crystal & symmetry & system & theory & result \\
\hline
rhombohedral SrPbSSe & R3m, No. 160 & on the lattice of BaPbSSe & MN12-SX & calculated bandgap 2.47 eV \\
orthorhombic SnGe₂O₆ & Ima2, No. 46 & - & HSE & atomic volume 14.6 Å³/atom \\
rhombohedral Ba₂LaTaO₆ & R3̄, No. 148 & - & r²SCAN & atomic volume 16.2 Å³/atom \\
orthorhombic MgY₂Rh₂ & Immm, No. 71 & - & optPBE-vdW & atomic volume 21.1 Å³/atom \\